According to DFT-r2SCAN, orthorhombic TiV$_2$Cr in #71 has a volume of 14.1 Å³/atom.

According to DFT-r2SCAN, orthorhombic LaRuSn in #62 has a mean Bader basin volume (La) of 22.2 Å³, a mean Bader basin volume (Ru) of 23.6 Å³ and a mean Bader basin volume (Sn) of 23.8 Å³.

According to DFT-r2SCAN, InSn2S3 in Immm has a unscreened plasma energy of free electrons of 3.26 eV, a least unscreened plasma energy over polarisations of 2.97 eV, a lowest plasmon of 15.51 eV, an interband onset of 0.67 eV, a sunlight absorbed by an opaque piece of 53 % and a daylight through a 10 nm film of 23 %.

According to r²SCAN+rVV10, RbCu2TaSe4 in Ama2 has a band centre from the valence band top (filled shells, Se 4p) of -2.94 eV.

According to DFT-r2SCAN, orthorhombic BaCaZr$_2$O$_6$ in #44 has an energy above hull of 44 meV/atom, a cohesive energy of 6.81 eV/atom and a density of 5.42 g/cm³.

At the r²SCAN+rVV10 level, tetragonal Cs$_5$BrCl$_4$ in #87 shows a mean Bader basin volume (Cs) of 40.2 Å³, a mean Bader basin volume (Br) of 46.6 Å³ and a mean Bader basin volume (Cl) of 40.1 Å³.

According to r²SCAN+rVV10, rhombohedral Na$_4$DySc$_3$Te$_8$ in #166 (remark: 4f levels left out) has an energy above hull of 6 meV/atom, a density of 5.03 g/cm³ and a formation energy with spin-orbit coupling of -1.431 eV/atom.

At the r²SCAN+U level, monoclinic La$_2$CuIrO$_6$ in #12 shows a sizes of spin moments (with spin-orbit coupling, Cu) of 0.64 μB and a sizes of spin moments (with spin-orbit coupling, Ir) of 0.47 μB.